Calculated properties

When the (0 0 1) face of MgZnTe2 (P-4m2) is calculated with r2SCAN+rVV10, the surface energy is 0.48 J/m².

When B2 RhAl (Pm-3m) is calculated with PBEsol, the magnetic moment per atom is 0.00 Bohr magnetons per atom.

Measurements on TiC (Fm-3m) find a superconducting temperature of 1.1 K (rock salt). When rock-salt TiC (Fm-3m) is calculated with anisotropic Eliashberg theory in r2SCAN, the Tc within anisotropic Migdal-Eliashberg theory at the r2SCAN level is 0.0 K.

When Cu3Al13O26H10 (R-3m) is calculated with r2SCAN, the density is 3.79 g/cm³, the energy above the convex hull of competing phases is 26 meV/atom and the cohesive energy is 5.42 eV per atom.

We ran r2SCAN on MgAu2O4 (I4_1/amd) and found that its volume per atom is 14.5 Å³ per atom.

When Cs6O (I4/mmm) is calculated with r2SCAN, the volume per atom is 80.9 Å³ per atom.

We ran r2SCAN on CoIrSb6 (Pn-3) and found that its heat of formation is -0.27 eV per atom.

When Li5Sc4WIr4CuSn5 (I-4) is calculated with r2SCANh, the heat of formation is -0.72 eV per atom.

We ran r2SCAN+rVV10 on CsInI2 (Pnma) and found that its density is 4.50 g/cm³, its energy above the convex hull of competing phases is 8 meV/atom and its cohesive energy is 2.74 eV per atom.

We ran r2SCAN on cubic cadmium peroxide (Pa-3) and found that its modulus of rigidity is 39 GPa and its Young's modulus (Y) is 107 GPa.

We ran r2SCAN on Ag3Cu3Cd3Sb4S12 (R3) (temperature: 300) and found that its c-axis lattice thermal conductivity at 300 K from the Boltzmann transport equation with r2SCAN is 0.97 W/(m K).

When LuCu4Sc3O4Se4 (P4mm) (temperature: 600, bands: hse06, doping: 21) is calculated with Boltzmann transport with scattering in proportion to the density of states (r2SCAN's bands fitted to HSE06's, with spin-orbit coupling), the thermopower at 600 K for electron doping of 10²¹ cm⁻³ in the DOS scattering model is -69 uV/K and the S (p-type, 10²¹ cm⁻³, 600 K, 1/τ ∝ DOS) is 92 uV/K.

We ran HSE06, on the structure from r2SCAN+rVV10, of the electrons alone, at long wavelengths on MnRhZr2Te2 (P-4m2) and found that its HSE06-calculated refractive-index anisotropy Δn is 0.042 and its refractive index n (HSE06) is 4.219.

We ran Boltzmann equation in r2SCAN+U on VP2O7 (Fdd2) (remark: without scattering by spins) and found that its ratio of maximum to minimum directional lattice thermal conductivity at 600 K from the Boltzmann transport equation with r2SCAN+U is 1.12, its r2SCAN+U BTE phonon thermal conductivity κ_ph in the direction of poorest heat conduction at 600 K is 1.64 W/(m K) and its r2SCAN+U direction-averaged lattice thermal conductivity κ_L at 600 K is 1.80 W/(m K).

We ran r2SCAN on SrMo2O7 (P2_1/c) and found that its volume per atom is 15.8 Å³ per atom.

When ScSbTe3 (R3m) (temperature: 600, bands: hse06, carriers: holes, doping: 19) is calculated with AMSET without the carriers' screening of phonons (r2SCAN's bands fitted to HSE06's, with spin-orbit coupling), the polar optical phonon (POP) fraction of intrinsic hole scattering at 600 K is 92 %, the 1/τ_POP (holes, pure crystal, 600 K) is 93.0 per ps and the S (AMSET, p = 10¹⁹ cm⁻³, T = 600 K) is 246 uV/K.

When Ti2TcFe (Fm-3m) is calculated with r2SCAN, the volume per atom is 13.9 Å³ per atom.

When RbLiNb2Se4 (P-3m1) is calculated with r2SCAN+rVV10, the density is 5.94 g/cm³, the energy above the convex hull of competing phases is 37 meV/atom and the cohesive energy is 4.55 eV per atom.

We ran r2SCAN on Ti5HgB8 (R-3m) and found that its r2SCAN resistivity of a square wire of width 8 nm at 300 K is 30.2 μΩ cm.

We ran r2SCAN+U on NiMn(BO3)2 (R-3) and found that its maximum on-site magnetic moment is 2.60 Bohr magnetons, its spontaneous magnetization is 0.14 T and its lowest energy among non-FM spin configurations, referenced to FM is -3 meV per magnetic atom.

We ran r2SCAN on the (10-10) face of TiTaReOs (R-3m) and found that its electron work function is 4.02 eV.

We ran r2SCAN on ZnBe3Te4 (Cm) and found that its heat of formation is -0.48 eV per atom.

We ran r2SCAN on CaNi2Al8 (Pbam) and found that its modulus of rigidity is 65 GPa and its Young's modulus (Y) is 159 GPa.

When SrTh4V6O24 (C2) is calculated with r2SCAN+U, the bulk elastic modulus is 114 GPa.